First-principles data

hcp Hf [P6₃/mmc, #194] by PBE (remark: without LO-TO splitting) -> ω_max(Γ) 96 1/cm
Pd3AuCu4 [Pmm2] by EAM (force field) (remark: without LO-TO splitting) -> ω_max(Γ) 224 1/cm